Task: estimate the r2SCAN result for HgSr2Ge in #123 (P4/mmm configuration, 67% heteroatomic pairs) (remark: doubtful).
Answer: energy relative to the Fm-3m order 60.15 meV/atom